First-principles data

Formula  Space group  System  Functional  Remark  Net spin moment of the cell [μB]  Largest spin moment on one atom [μB]
trigonal ordered Ga0.5Al1.5BN3  P31m  point defect Hg_B, x_Hg = 16.7%  PBEsol  doubtful: the moment doesn't fit the electron count, so bands are partly filled on this k-mesh  0.851  0.116
defect chalcopyrite cadmium gallium sulfide  I-4  point defect Zn_Ga (site 2 of 2), 1-in-10 replacement  revPBE  doubtful: a missing or small moment may come from starting with too little spin, or none  0.000  0.000
GeCrTe3  -  point defect Va_Cr^{0} in a sheet, supercell size: 30 atoms  r2SCAN  doubtful: the moment doesn't fit the electron count, so bands are partly filled on this k-mesh  13  3.326
tetragonal ordered Ge0.5Si2.5N4  I-4  point defect Va_N^{0} (next to 3 Si), supercell size: 28 atoms  PBE  -  1  0.172
HfSnPtSe6  P3m1  neutral Sn vacancy, 36-atom cell  PBE+D3(BJ)  doubtful: the moment doesn't fit the electron count, so bands are partly filled on this k-mesh  0.665  0.143
rhombohedral magnesium germanium nitride (MgGeN2)  R3m  point defect C_N (next to 3 Ge and 1 Mg), 1-in-14 replacement  PBE  -  1  0.111
trigonal Mg2ZnO3  P-3m1  point defect N_O (next to 1 Mg and 4 Zn), x_N = 16.7%  TPSS  doubtful: the moment doesn't fit the electron count, so bands are partly filled on this k-mesh  0.750  0.370
tetragonal HfSnO4  P-4m2  vanadium replacing tin, 1-in-4 replacement  SCAN  -  1  0.967
monoclinic ordered Mg0.375Cd0.625Se0.25Te0.75  Cm  point defect Sb_Te (site 6 of 6), 1-in-18 replacement  LDA  doubtful  0.389  0.062
cubic ordered Ba0.5Sr0.5Ti0.5Zr0.5O3  F-43m  point defect Bi_Ti, 1-in-4 replacement  PBEsol  doubtful  0.406  0.089
monoclinic ordered Mg0.5Zn0.5O  Pm  point defect Li_Zn (site 1 of 3), 1-in-6 replacement  PBE  -  0.998  0.135
orthorhombic SnPtSe4  Imma  point defect Fe_Pt, 1-in-4 replacement  r2SCAN  -  1.996  2.189
beta-trigermanium tetranitride  -  point defect N_i^{0}, supercell size: 42 atoms  r2SCAN  -  1  0.444
TiO2  P6422  F substituting for O, 5.56% F  PBEsol+U  -  1  0.344
Cd3Zn2S3Se2  Cm  neutral Cd vacancy (site 1 of 3), 30-atom cell  r2SCAN  doubtful: the moment doesn't fit the electron count, so bands are partly filled on this k-mesh  0.793  0.120
alpha-LiH2N  I-4  point defect Va_H^{0} (site 1 of 2), supercell size: 64 atoms  PBEsol  -  1  0.210